Calculated properties

r2SCAN gives Si-site Al at the C core of the vacancy-type Frank partial dislocation in silicon carbide (SiC) (space group P6₃mc) (polytype 4H, Burgers vector b = 1/4[0001], line sense ⟨11-20⟩, fault lying in (0001), best core structure located, defects 12.3 Å apart along the core) (remark: this method missed its lab check in Si) a binding energy to the dislocation (positive if they attract, Fermi level 0.57 eV above the valence band) of 1.45 eV and a binding energy to the dislocation (positive if they attract, Fermi level 1.74 eV above the valence band) of 0.81 eV.

r2SCAN gives interstitial Ni at the Ga core of the Lomer edge dislocation in GaAs (space group F-43m) (Burgers vector 1/2⟨110⟩, line along ⟨110⟩, glide plane (001), core structure: 5/7 ring, one defect per 16.0 Å of line) (remark: this method missed its lab check in Si; may be much too strong, as the cell's other dislocations add to the shear; the clean dislocation would itself be charged; includes the potential of a charged line, which depends on the cell; the crystal between the cell's cores is strongly sheared) a binding energy to the dislocation (positive if they attract, Fermi level 47% of the way up the gap, charge +1 at the core and 0 in the bulk) of 0.52 eV.